With PBE+D3(BJ), we obtain for 6R-TaSe2 (space group R3m) an energy of formation of -0.81 eV/atom.